{"formula": "cubic Na2S(110)/tetragonal SnO2(110), coincidence cell 3", "xc": "r2SCAN+rVV10", "work of separation [J/m²]": 0.926, "shortest distance across [Å]": 2.29, "interface dipole [eV]": -1.98}
{"formula": "tetragonal Sn(101)/cubic MgPd(110)", "xc": "r2SCAN+rVV10", "work of separation [J/m²]": 1.76, "shortest distance across [Å]": 2.59, "contact potential [eV]": -0.0461}